| Formula | Case | Functional | Lowest Wiberg bond order from Mn to water | Highest Wiberg bond order from Mn to water |
|---|---|---|---|---|
| [Mn(H₂O)₆]3+ cation in aqueous media | octahedral, S = 2 | ωB97M-V/SMD//B3LYP-D4 with no outer waters | 0.19 | 0.37 |